Calculated properties

CdZnSe2 [C2], neutral Zn vacancy (site 1 of 3), 36-atom cell by r²SCAN (remark: doubtful: the moment doesn't fit the electron count, so bands are partly filled on this k-mesh) -> net μ_spin per cell 1.001 μB, maximum site-projected spin moment 0.179 μB
2H-SnS2 [P-3m1], neutral Sn vacancy, 27-atom cell by rev-vdW-DF2 (remark: doubtful: the moment doesn't fit the electron count, so bands are partly filled on this k-mesh) -> net μ_spin per cell 3.781 μB, maximum site-projected spin moment 0.342 μB
ordered Ga0.2Al0.8As0.4Sb0.6 [P1], V_{Sb}^{0} defect (next to 4 Al), 40-atom cell by PBEsol (remark: doubtful: the moment doesn't fit the electron count, so bands are partly filled on this k-mesh) -> net μ_spin per cell 0.750 μB, maximum site-projected spin moment 0.124 μB
Ca2LaTaO6 [R-3], Mo_{Ta} defect, 1 in 7 by PBEsol -> net μ_spin per cell 1 μB, maximum site-projected spin moment 0.515 μB
Mg2SiO4 [P-3m1], Ga substituting for Si, 1 in 6 by PBEsol -> net μ_spin per cell 0.986 μB, maximum site-projected spin moment 0.147 μB
chalcopyrite zinc tin antimonide, Pb_{Zn} defect, 1 in 10 by r²SCAN (remark: doubtful) -> net μ_spin per cell 0.500 μB, maximum site-projected spin moment 0.047 μB
Ca2VMnO7 [Cm], Vac_{O}^{0} defect (site 1 of 5), 33-atom cell by PBEsol -> net μ_spin per cell 8 μB, maximum site-projected spin moment 2.158 μB
Mg2GaPN4 [Pmn2_1], Cu_{Mg} defect, 25% Cu by PBEsol -> net μ_spin per cell 0.981 μB, maximum site-projected spin moment 0.411 μB
Zn7S4Se3 [R3m], P_{S} defect (site 1 of 4), 25% P by mBEEF (remark: doubtful) -> net μ_spin per cell 0.076 μB, maximum site-projected spin moment 0.033 μB
spinel MgV2O4 [Fd-3m], Cr_{Mg} defect, 1 in 4 by HISS (remark: not the ground state) -> net μ_spin per cell 20 μB, maximum site-projected spin moment 3.204 μB
SiSSe [P-1], As_{S} defect, 1 in 12 by LDA -> net μ_spin per cell 1 μB, maximum site-projected spin moment 0.316 μB
thallium hexachloroplatinate [Fm-3m], Fe_{Pt} defect, 1 in 4 by PBEsol -> net μ_spin per cell 2 μB, maximum site-projected spin moment 1.694 μB
ZrSiO4 [I41/amd], Cd substituting for Si, 1 in 6 by TM -> net μ_spin per cell 1.999 μB, maximum site-projected spin moment 0.433 μB
Cd2ZnS3 [Cm], V_{Zn}^{0} defect (site 2 of 2), 36-atom cell by PBEsol+D3(BJ) (remark: doubtful: the moment doesn't fit the electron count, so bands are partly filled on this k-mesh) -> net μ_spin per cell 0.979 μB, maximum site-projected spin moment 0.119 μB
Tl2HgSiTe4 [I-42m], V_{Hg}^{0} defect, 32-atom cell by LDA (remark: doubtful: the moment doesn't fit the electron count, so bands are partly filled on this k-mesh) -> net μ_spin per cell 1.037 μB, maximum site-projected spin moment 0.194 μB
Nb2Mn3Pt [R-3m], Mn_{Pt}^{0} defect, 24-atom cell by HSE06 (remark: doubtful) -> net μ_spin per cell 33.56 μB